Crystal & Space group & Case & Theory & Formation energy [eV per atom] & observed \\
\hline
ordered Hg$_{0.5}$Zn$_{0.5}$GeP$_{2}$ & I-42m & - & hybrid DFT (HSE06) & -0.10 & - \\
Cd1 Pt1 Ti6 & Pm-3 & - & DFT (r2SCAN) & -0.33 & - \\
Bi2 Nb5 & I4/mmm & - & DFT (r2SCAN) & -0.02 & - \\
Ca15 O48 Sb1 Sc1 Se15 & P1 & - & r²SCANh & -2.05 & - \\
Li7 P1 Zn2 & R3m & - & DFT-PBEsol & -0.32 & - \\
N3 Ti2 V1 & C2/m & - & revTPSS & -1.59 & - \\
Ba1 Cd1 O1 & P4/nmm & - & DFT (r2SCAN) & -1.74 & - \\
Ge1 Na4 Nb2 O12 Te1 & C2 & - & DFT (r2SCAN) & -2.12 & - \\
Pb3TiO5 & Pmc21 & - & DFT (r2SCAN) & -1.95 & - \\
As2 Ni1 Rh1 Y2 & Pmc2$_{1}$ & - & DFT (r2SCAN) & -1.16 & - \\
sulvanite-type copper tantalum sulfide & P-43m & - & DFT (r2SCAN) & -0.73 & - \\
Ba1 Sc2 Se4 & Pnma & - & r²SCAN+rVV10 & -2.14 & - \\
Ag6Mn5AuF36 & P-1 & - & r²SCAN+U & -1.93 & - \\
C2 Hf1 W1 & P6$_{3}$/mmc & - & DFT (r2SCAN) & -0.62 & - \\
Bi2 Se6 Sn3 & R-3m & - & r²SCAN+rVV10 & -0.44 & - \\
Al2 B2 H1 N2 O10 P1 Si2 & P1 & - & DFT (r2SCAN) & -2.52 & - \\
Al2 Li2 N2 O2 Sr1 & P4$_{2}$/m & - & DFT (r2SCAN) & -2.04 & - \\
titanium(IV) fluoride & I4$_{1}$/a & - & r²SCAN+U+rVV10 & -3.57 & TiF4 (Pnma): formation enthalpy = -393.6 kcal/mol (298 K) \\
ordered Ge$_{0.0625}$Si$_{0.9375}$C & P3m1 & - & r²SCAN+rVV10 & -0.28 & - \\
Cu1 Ga1 Ni2 O12 Sr2 Te2 & P-1 & - & r²SCAN+U & -1.77 & - \\
Pb7GdTh7CmCl48 & P3 & - & r²SCAN+rVV10 & -2.15 & - \\
ordered In$_{0.2}$Al$_{0.8}$Sb & Imm2 & - & r²SCAN+rVV10 & -0.23 & - \\
gallia & P-3 & ISPIN = 1 & r²SCAN+rVV10 & -2.02 & Ga2O3 (monoclinic, C2/m): formation enthalpy = -1089.1 kJ/mol (298 K) \\
K2 S3 Se1 Zn1 Zr1 & Cm & - & DFT (r2SCAN) & -1.48 & - \\